{"formula": "As4SeS3Br4", "sg": "Cm", "xc": "HSE03", "remark": "doubtful: it includes the strain energy of another functional's geometry", "excess enthalpy over a mechanical mixture of P21/m AsSeBr and P21/m AsSBr [meV/atom]": -13.25}